Simulation summary

| Crystal | System | Method | Remark | Number of contacts per unit area between film O and electrode Pd atoms [per nm²] | d_min(O_film–Pd_electrode) [Å] | Average length of interfacial contacts between O atoms of the film and Pd atoms of the electrode [Å] | Number of contacts per unit area between film Pb and electrode Pd atoms [per nm²] | d_min(Pb_film–Pd_electrode) [Å] | Average length of interfacial contacts between Pb atoms of the film and Pd atoms of the electrode [Å] |
|---|---|---|---|---|---|---|---|---|---|
| shorted PbZr₀.₅Ti₀.₅O₃-based FeCAP (P4mm phase, (001) orientation) with Pd(001) electrodes | 16 cation planes thick, ending in (Zr,Ti)O2 below and PbO above, ordered alloy, fcc Pd strained to fit the film, single domain, polarized away from the top interface, at the interface that the polarization points away from | r²SCAN+rVV10 | not checked against measurements; an interface reacted | 12.6 | 2.24 | 2.24 | 25.2 | 3.07 | 3.07 |